crystal  space group  functional  formation energy per atom [eV/atom]
Ti3SnC2 MAX phase  -  r2SCAN  -0.89
monoclinic C6H16F4N2Si  P21  r²SCAN+rVV10  -0.74
CaCo6Ge6  Immm  r2SCAN  -0.15
Cs3Cu2MnCl8  P21/m  r²SCAN+U+rVV10  -1.59
Cd4SF6  P42/nmc  r2SCAN  -2.16
MgFeIn4  Pmma  r2SCAN  0.06
tetragonal SnTe3  P4/mmm  r²SCAN+rVV10  -0.09
trigonal SrMg5P4  P-3m1  r2SCAN  -0.96
monoclinic Ag5Au4In  C2/m  r2SCAN  -0.10
monoclinic Nb3Pt4Ga2  C2/m  r2SCAN  -0.75
monoclinic Sm3Ru2Ge4  C2/m  r2SCAN  -0.82
cubic NiRuZnSn  F-43m  r2SCAN  -0.10
Ba6IrAu3  P21/c  r2SCAN  -0.55
monoclinic Ti4Nb2In3  C2/m  r2SCAN  -0.14
rhombohedral SrZr4Se8  R-3m  r²SCAN+rVV10  -1.70
orthorhombic CeCuInS3  Cmcm  r2SCAN  -1.22
MgVSi2O6  C2/c  r²SCAN+U  -2.93
trigonal Ca3Mg2Au2P4  P-3m1  r2SCAN  -1.07
cubic CuV4Se8  F-43m  r2SCAN  -0.83
orthorhombic Cr2MnC  Cmcm  r2SCAN  0.06
orthorhombic LaZn4Ga2  Cmmm  r2SCAN  -0.38
rhombohedral MgHfF6  R-3  r2SCAN  -4.00
monoclinic Li3Ca2RuO6  C2/m  r2SCAN  -2.24
monoclinic La3Au2Sn4  C2/m  r2SCAN  -0.85
tetragonal Ca2MgGaN  P4/mmm  r2SCAN  -0.64
hexagonal ScRuGa  P-62m  r2SCAN  -0.60
Hf3Ge  P42/n  r2SCAN  -0.52
Ba2(BO3)I  P-3m1  r2SCAN  -2.86
triclinic FrCuFeF6  P1  r²SCAN+U  -2.51
tetragonal MoPd6Al  P4/mmm  r2SCAN  -0.32
monoclinic TiMo5  C2/m  r2SCAN  -0.12
tetragonal Ca4Mg3Ag  P4/mmm  r2SCAN  -0.12